First-principles data

According to Boltzmann equation in PET-MAD, on a structure that the potential relaxed and DFT didn't, TlBaI3 in Pnma (temperature: 250) has a mean LTC at 250 K (phonon Boltzmann equation, machine-learned force field) of 0.31 W/m·K, a highest principal lattice thermal conductivity at 250 K from the Peierls–Boltzmann equation with a machine-learned force field of 0.43 W/m·K, a κ<sub>L</sub> anisotropy (max/min) at 250 K from the phonon BTE with an ML potential of 1.75, a directionally averaged lattice thermal conductivity κ<sub>L</sub> of the isotopically pure crystal at 250 K from the phonon BTE with an ML potential of 0.31 W/m·K, an average phonon linewidth-to-frequency ratio at 250 K from the Boltzmann transport equation with a machine-learned interatomic potential of 6.7 % and an off-diagonal fraction κ<sub>OD</sub>/κ<sub>L</sub> at 250 K (phonon Boltzmann transport, MLFF) of 34 %.